Calculated properties

| Crystal | Symmetry | System | Functional | Remark | Result |
|---|---|---|---|---|---|
| vapor-phase ligand metathesis of MoBr4 with SiH2Cl2 giving MoBr3Cl and SiH2BrCl | - | - | PBE0-D3(BJ)//ωB97X-D3(BJ) | not checked against measurements | enthalpy change of the reaction at 298 K 11.8 kJ mol⁻¹ |
| MgO | Fm-3m | O vacancy (V_O), in its lowest form at each charge | HSE | the supercell may bias an open shell's anisotropy; not checked against measurements | (+2/+1) charge transition level above the VBM at -1.5% hydrostatic volume change 2.517 eV; (+2/+1) charge transition level above the VBM at +1.5% hydrostatic volume change 2.628 eV; thermodynamic transition level ε(+2/+1) relative to the valence band maximum under -2% biaxial strain in the (001) plane 2.420 eV; thermodynamic transition level ε(+2/+1) relative to the valence band maximum under +2% biaxial strain in the (001) plane 2.647 eV; thermodynamic transition level ε(+2/+1) relative to the valence band maximum, uniaxial stress along [110] giving -1% strain 2.518 eV; thermodynamic transition level ε(+2/+1) relative to the valence band maximum, uniaxial stress along [110] giving +1% strain 2.553 eV |
| Cu | Fm-3m | free-standing 0.72 nm thick (100) film, 4 atomic layers, with 7.8 H atoms/nm² adsorbed in an ordered layer on the top face | r²SCAN | not checked against measurements | energy of adsorption per hydrogen atom from 1/2 H2, negative when bound, neglecting zero-point vibrations -0.21 eV |
| the gas-phase reaction Sn(iPr)(NMe2)3 → Sn(NMe2)3 + iPr | - | - | a collision-limit estimate on PBE0-D3(BJ) | not checked against measurements | upper-bound log10 k(p→∞) at 200 °C, with k in s⁻¹ -2.9; upper-bound log10 k(p→∞) at 300 °C, with k in s⁻¹ 1.2; upper-bound log10 k(p→∞) at 400 °C, with k in s⁻¹ 4.1 |
| AlN(10-10), with one NH2 on each top Al and one H on each top N, after adsorbing 8.6 HCl per nm² | - | 0.93 nm² cell | r2SCAN+rVV10 | - | ⟨q_Bader⟩ before modification, lifted surface N bonded to 2 added H -1.55 e; final mean Bader charge on lifted surface N with 2 bonds to added H -1.14 e |
| the gas-phase dissociative ionization e⁻ + AlH2(NHtBu) → AlH2⁺ + NHtBu + 2 e⁻ | - | - | ωB97M-V//ωB97X-D3(BJ) | not checked against measurements | thermochemical threshold at 0 K 11.40 eV |
| methylated amorphous SiO2 (a model of SiOCH), with 2.8 Si-CH3 and 1.4 OH per nm² | - | full inhibitor layer of (dimethylamino)dimethyl(octyl)silane (bound by SiMe2(nOct)(NMe2) + H* → SiC10H23* + C2H7N), 1.45 nm² cell, 0.7 molecules per nm² | r2SCAN+rVV10 | one more molecule would fit; one patch of a glass that a learned potential made; the slab may have a lower form | fraction of surface area covered by the molecules' vdW spheres 0.48; widest opening diameter 5.4 Å; mean z_top of the molecules above the surface 3.3 Å |
| complex of TaF4I with AlFI2 formed when TaF5 and AlI3 exchange ligands in the gas phase | - | singlet | ωB97X-D3(BJ) | - | ΔS with respect to the free reactants at 298 K and 1 bar -176.2 J/(mol K); internuclear distance R(F–Al) of the additional bond between the two reactant fragments 1.81 Å; Mayer bond order (MBO) of the additional F–Al bond linking the reactants 0.62; overall charge on the first reactant's atoms by Hirshfeld (stockholder) partitioning -0.10 e |
| reaction CI4(g) → CI3(g) + I(g) | - | - | r2SCAN-D4//ωB97X-D3(BJ) | not checked against measurements | bond strength (BDE, 0 K) 1.33 eV |
| W at the (21-31) twin interface of hcp Ru | - | one solute atom per 0.93 nm² | r²SCAN | only its sign was checked against measurements; the host has moments that may be an artifact | Rice-Wang ΔW_sep per solute, no solute migration to a better surface site after cleavage (< 0 embrittling) 0.52 eV; work of separation with solute minus that without, per area (solute not moved to another surface site after cleavage) 0.09 J/m2 |
| amorphous oxide of In and Zn in the atomic ratio 1:1 | - | 18 non-hydroxyl O atoms (those within 4 Å of the defect) at an O vacancy holding two H (charge +2; as one H on metal and a hydroxyl; the missing O was bonded to 4 In; nearest metals In at 2.0 Å, In at 2.1 Å, In at 2.4 Å, In at 2.6 Å and In at 3.5 Å) | r²SCAN | not checked against measurements; a learned potential made the glass; without the cell's charged background, about 0.2 eV higher per unit of positive charge | mean initial-state O 1s core-level shift (CLS) in binding energy vs. the same atoms without the defect 0.17 eV |
| dissociative attachment process e + FeBr(CO)4 → Br⁻ + Fe(CO)4 in the gas phase | - | - | B2GP-PLYP-D3(BJ)//ωB97X-D3(BJ) | not checked against measurements; a ground state's spin is unsure; spin-contaminated | thermochemical threshold at 0 K -0.49 eV |